We ran r²SCANh on ordered Zn0.25Hg0.75Se (space group Amm2, orthorhombic) (remark: doubtful: it includes the strain energy of another functional's geometry) and found that its enthalpy of mixing ΔH_mix from the P42/mnm end members HgSe and ZnSe is 21.16 meV/atom.